First-principles data

| Formula | System | Method | Remark | Result |
|---|---|---|---|---|
| amorphous In-Zn mixed oxide with a molar In-to-Zn ratio of 1:2 | O atom (neighbours Zn at 1.96 Å (which has 4 O), In at 2.06 Å (5 O), In at 2.09 Å (6 O); 2.58 Å from the defect) at an O vacancy with two H 4.3 Å away (charge 0; as two H on metals; the missing O was bonded to 4 In; the metals nearest to the vacant site are In at 2.2 Å, In at 2.7 Å, In at 2.7 Å, In at 2.9 Å and Zn at 3.0 Å) | r²SCAN | not checked against measurements; a learned potential made the glass; includes a lasting rearrangement of the glass; with the core hole its sign may differ | initial-state ΔBE(O 1s) vs. the O mean in the defect-free film -0.14 eV; initial-state O 1s core-level binding energy shift relative to the same atom in the defect-free structure -0.90 eV |
| amorphous In-Zn oxide (In:Zn = 1:3) | O atom (neighbours Zn at 1.94 Å (which has 4 O), Zn at 1.98 Å (4 O), In at 2.14 Å (5 O), In at 2.49 Å (6 O); 2.4 Å from the defect) at interstitial H (charge -1; as H on metal; nearest metals Zn at 1.7 Å, In at 1.9 Å, Zn at 2.2 Å, In at 2.5 Å and Zn at 2.9 Å) | LAK on r²SCAN geometries | such values missed their lab check; a learned potential made the glass; usually not the lowest form at this charge | NQCC C_Q for ¹⁷O -1.62 MHz; electric-field-gradient (EFG) asymmetry η 0.73 |
| Si dangling bond back-bonded to two Si and one O near the HfO2/Si(001) interface | 0.4 Å into the Si from interface 1, the upper (001) face of Si against HfO2, total charge -1, reaction: Si-H + H in a bond of the channel → bare Si + H2 | HSE06 + transition-state theory with a kT/h prefactor | one path at one site in one model; the bonds that change differ from those named; this method missed its lab check | log10(k_forward [s⁻¹]), ZPE included, at 125 °C 0.6; log10(k_forward [s⁻¹]), ZPE included, at 400 °C 5.8; log10 k_r (s⁻¹, ZPE-corrected, T = 125 °C) 7.0; log10 k_r (s⁻¹, ZPE-corrected, T = 400 °C) 9.7 |
| bare Al(111) | band of the symmetric C-H stretch of CH3 bonded to C (2 modes per cell) at the reacting site after the step Ru(dmbd)(CO)3 → Ru(dmbd)(CO)2* + CO* (dmbd = 2,3-dimethylbutadiene), 1.1 nm² cell | rev-vdW-DF2 | such values missed their lab check in r2SCAN+rVV10; the product may have lower forms | intensity-weighted mean harmonic frequency 2925 cm⁻¹ |
| inward P diffusion at Mo(110) | θ_P = 1.8 atoms/nm², lowest surface minimum → lowest subsurface minimum ≤ 2.15 Å deep | RPBE on rescaled rev-vdW-DF2 geometries | not checked against measurements; the saddle leads to a state with a displaced host atom | ZPE-uncorrected overall barrier 6.32 eV |
| amorphous In-Ga-Zn-O (In:Ga:Zn = 1:3:6) | O atom (bonded to 1 Ga and 3 Zn; 3.09 Å from the defect) at an O vacancy (charge +2; the missing O was bonded to 2 Ga and 1 Zn; nearest metals Ga at 1.6 Å, Ga at 2.0 Å, Zn at 2.4 Å, Ga at 3.3 Å and Zn at 3.3 Å) | r²SCAN | such values missed their lab check; a learned potential made the glass; includes a lasting rearrangement of the glass | NQCC C_Q for ¹⁷O 3.61 MHz; electric-field-gradient (EFG) asymmetry η 0.58 |
| SiCl4(ads) on Mo3Si(110) with Si termination and a precoverage of 5.9 Si/nm² | A = 1.35 nm² | RPBE//rev-vdW-DF2 | the same calculation in rev-vdW-DF2 missed its lab check on clean surfaces | adsorption energy E_ads (negative = bound) 0.22 eV; adsorption energy penalty vs. the clean surface (positive = weaker binding) -0.08 eV |
| a single In adatom on bare anatase TiO2(101) | - | transition-state theory on HSE06//r²SCAN+rVV10 with r²SCAN+rVV10's prefactor | the same calculation in r2SCAN+rVV10 missed its lab check on barriers; the program warned about an electronic state | surface-diffusion hop rate per path, second-lowest-barrier direction, 25 °C 0.012 s⁻¹; surface-diffusion hop rate per path, second-lowest-barrier direction, 100 °C 9.2 s⁻¹; surface-diffusion hop rate per path, second-lowest-barrier direction, 250 °C 18000 s⁻¹; surface-diffusion hop rate per path, second-lowest-barrier direction, 400 °C 1.2e+06 s⁻¹ |